Crystal & Symmetry & Functional & Remark & Mixing energy relative to WNbS$_{2}$Se$_{2}$ and WNbS$_{2}$Te$_{2}$ in the R3m structure [meV atom⁻¹] \\
\hline
Nb2 S4 Se3 Te1 W2 & Pm & LAK & doubtful: it includes the strain energy of another functional's geometry & 1.863 \\